Within r2SCAN, a (111)-oriented La6In2N surface in Fm-3m, #225 (film thickness 5.8 Å) is found to have a specific surface energy of 0.77 J m⁻².
Within HSE12, the (101) surface of NiAuIn4 in P4/mmm (11.0 Å film) (remark: doubtful: it includes the strain energy of another functional's geometry) is found to have a specific surface energy of 0.88 J m⁻².
Within HISS, a (010)-oriented CaCuBi surface in Pnma, #62 (film thickness 6.9 Å) (remark: doubtful: it includes the strain energy of another functional's geometry) is found to have a specific surface energy of 0.72 J m⁻².
Within LDA, the (010) surface plane of KCN (potassium cyanide) in Cc, #9 (film thickness 6.5 Å) (remark: doubtful: it includes the strain energy of another functional's geometry) is found to have a specific surface energy of 0.29 J m⁻².
Within r2SCAN, a (110)-oriented Ga8Sn surface in I4/mmm, #139 (film thickness 6.1 Å) is found to have a specific surface energy of 0.54 J m⁻².
Within PET-MAD-S 1.6 (machine-learned potential), a (11-20)-oriented Ti2InN surface in R3m, #160 (film thickness 7.6 Å) is found to have a specific surface energy of 2.02 J m⁻².
Within r²SCAN+SOC, a (100)-oriented ScGeTe surface in P4/nmm, #129 (film thickness 5.7 Å) (remark: doubtful: it includes the strain energy of another functional's geometry) is found to have a specific surface energy of 1.05 J m⁻².
Within r2SCAN, a (10-10)-oriented Hf2TiAl3 surface in P63/mmc, #194 (film thickness 9.2 Å) is found to have a specific surface energy of 1.80 J m⁻².
a (100)-oriented VMo5 surface in Cmmm, #65 (film thickness 4.4 Å) was studied in PET-OMat-S (machine-learned potential), where its specific surface energy equals 2.69 J m⁻².
a (100)-oriented LaCo2Ga5 surface in Immm, #71 (film thickness 9.9 Å) was studied in HSE06 (remark: doubtful: it includes the strain energy of another functional's geometry), where its specific surface energy equals 1.41 J m⁻².
a (110)-oriented Hf2AgCu surface in P4mm, #99 (film thickness 14.1 Å) was studied in r2SCAN, where its specific surface energy equals 1.85 J m⁻².
a (010)-oriented Ga2MnWO8 surface in Cmmm, #65 (film thickness 10.0 Å) was studied in PBEsol+U (remark: doubtful: it includes the strain energy of another functional's geometry), where its specific surface energy equals 0.38 J m⁻².
The (110) surface of rutile VO2 in P42/mnm (6.4 Å film) was studied in PBEsol+SOC (remark: doubtful: it includes the strain energy of another functional's geometry), where its specific surface energy equals 0.38 J m⁻².
Within r2SCAN, a (10-10)-oriented MgYPd4Sn2 surface in R-3m, #166 (film thickness 5.3 Å) is found to have a specific surface energy of 1.11 J m⁻².
Within HSEsol, the (0001) surface of Fe2Ga3 in P-3m1 (19.5 Å film) (remark: doubtful: it includes the strain energy of another functional's geometry) is found to have a specific surface energy of 1.82 J m⁻².
Within PBEsol, the (001) surface of PtSbAs in P213 (12.4 Å film) is found to have a specific surface energy of 1.06 J m⁻².
The (010) surface plane of TaAs2 (tantalum diarsenide) in C2/m, #12 (film thickness 6.7 Å) was studied in r2SCAN, where its specific surface energy equals 1.74 J m⁻².
a (110)-oriented NbRu3Co2Al4 surface in P4mm, #99 (film thickness 4.2 Å) was studied in HSE06 (remark: doubtful: it includes the strain energy of another functional's geometry), where its specific surface energy equals 2.11 J m⁻².
a (100)-oriented Co2PtNi4 surface in Imm2, #44 (film thickness 3.8 Å) was studied in r2SCAN, where its specific surface energy equals 2.33 J m⁻².
Within r2SCAN, the (010) surface of VNiGe in Pnma (3.6 Å film) is found to have a specific surface energy of 2.00 J m⁻².
Within r2SCAN, a (100)-oriented ZrCoBC surface in P4/nmm, #129 (film thickness 5.0 Å) is found to have a specific surface energy of 3.11 J m⁻².
a (11-20)-oriented AuCuF6 surface in R-3, #148 (film thickness 10.6 Å) was studied in PET-MAD-S 1.6+D3(BJ) (machine-learned potential), where its specific surface energy equals 0.63 J m⁻².
Within WC, a (010)-oriented GaAlS2Se surface in Cm, #8 (film thickness 7.5 Å) (remark: doubtful: it includes the strain energy of another functional's geometry) is found to have a specific surface energy of 0.42 J m⁻².
Within HSE06, a (110)-oriented Ba3Cu2Si4 surface in C2/m, #12 (film thickness 7.7 Å) (remark: doubtful: it includes the strain energy of another functional's geometry) is found to have a specific surface energy of 0.67 J m⁻².
Within SevenNet-0 (machine-learned potential), a (001)-oriented ScIrAl2 surface in Cmcm, #63 (film thickness 14.0 Å) is found to have a specific surface energy of 1.28 J m⁻².
a (010)-oriented CsTlCu2Cl4 surface in I222, #23 (film thickness 11.9 Å) was studied in r2SCAN, where its specific surface energy equals 0.09 J m⁻².
The (0001) surface of La4Zn2In in R-3m (8.4 Å film) was studied in r²SCAN+SOC, where its specific surface energy equals 0.74 J m⁻².
a (11-20)-oriented CdInSbS surface in R3m, #160 (film thickness 6.6 Å) was studied in r²SCAN+SOC (remark: doubtful: it includes the strain energy of another functional's geometry), where its specific surface energy equals 0.37 J m⁻².
Within r2SCAN, a (11-20)-oriented Sc2SbTe surface in R3m, #160 (film thickness 8.1 Å) is found to have a specific surface energy of 0.83 J m⁻².
Within LDA, the (11-20) surface of LiGeBiTe3 in P3m1 (4.3 Å film) (remark: doubtful: it includes the strain energy of another functional's geometry) is found to have a specific surface energy of 0.33 J m⁻².
Within PBEsol, a (110)-oriented ordered Hf0.8Ti0.2Zn surface in P4/mmm, #123 (film thickness 6.8 Å) is found to have a specific surface energy of 1.99 J m⁻².
Within PET-MAD-S 1.6 (machine-learned potential), the (0001) surface of Ta4Mo in R-3m (4.7 Å film) is found to have a specific surface energy of 3.42 J m⁻².